Calculated properties

formula, symmetry, method, theoretical minimum direct band gap [eV], theoretical band gap with SOC [eV]
cubic SrAs2F12, Pm-3m, HSE06 hybrid DFT, 7.26, 7.26